compound, symmetry, case, method, volume [A^3/atom]
Mg2Cd4S3Se3, Cm, -, DFT-PBEsol, 20.3
TaNbPt2, C2/m, +2.4% biaxial strain in the (001) plane, DFT (r2SCAN), 16.7
Zr2InAlC, P4/mmm, -, rMS-RPBEl, 17.5
Hf2VAu, P4/mmm, -, WC, 18.1
WRu3Al2, P4/mmm, -, DFT-PBEsol, 13.7
NaMgAsO4, I-4, P = 5 GPa, DFT (LDA), 13.3
RbLiCdF6, P312, -, DFT-PBEsol, 16.9
Pd3Au2Sn, P2/m, -, MACE-MPA-0 (machine-learned potential), 17.1